Calculated properties

MgTe in F-43m, +1% biaxial strain in the (110) plane, other dimensions held | BLYP | strain energy: 1.696 meV per atom | mean in-plane stress (negative in compression): 0.691 GPa
Pd<sub>3</sub>Ti in Pmmn, No. 59, (001) biaxial strain, ε = -1.5% | MACE-MPA-0 (machine-learned potential) | strain energy: 6.050 meV per atom | mean in-plane stress (negative in compression): -4.351 GPa